Calculated properties

Within r2SCAN+rVV10, hexagonal Sb2Te [P-3m1] is found to have a volume of 31.9 Å³/atom.
tin tetrachloride [C2/c] (under 3 GPa pressure) was studied in PET-MAD-S 1.6+D3(BJ) (machine-learned potential), where its volume equals 24.8 Å³/atom.
Ba3Mg3Sb2AsH3 [R3] was studied in MACE-MPA-0 (machine-learned potential), where its volume equals 24.7 Å³/atom.
Cs2Rb2Au2AsP [Pm] was studied in LDA, where its volume equals 30.5 Å³/atom.
Within SG4, SrPd2SiAs [I4mm] is found to have a volume of 18.5 Å³/atom.
LiNi3 [Pm-3m] was studied in TM, where its volume equals 10.4 Å³/atom.
Within r²SCAN, KTlGe2Br6 [R3] is found to have a volume of 36.2 Å³/atom.
Within PBEsol, MoRhPt2Al4 [P4mm] is found to have a volume of 14.1 Å³/atom.
Within PET-OMAD-S (machine-learned potential), ZrAgGa2 [P4/mmm] (under 1.5 GPa pressure) is found to have a volume of 16.9 Å³/atom.
Within PBEsol, Ba2Zn2BiSbF2 [P4mm] is found to have a volume of 23.7 Å³/atom.
Ta3NbAs4O4 [P1] was studied in BEEF-vdW, where its volume equals 16.1 Å³/atom.
Within LDA, Ga2BAlN3As [Pm] is found to have a volume of 11.6 Å³/atom.
W2Ga [I4/mcm] was studied in PBEsol, where its volume equals 15.1 Å³/atom.
Al2BiSbTe4 [P2/m] (under 2 GPa pressure) was studied in PBEsol, where its volume equals 26.2 Å³/atom.
Within PBEsol, AlBAsSb [R3m] (remark: doubtful: the cell's symmetry or starting geometry may have kept it from a lower structure) is found to have a volume of 20.6 Å³/atom.
Within PET-OMAD-S (machine-learned potential), Nb2V3Zn [Amm2] is found to have a volume of 14.7 Å³/atom.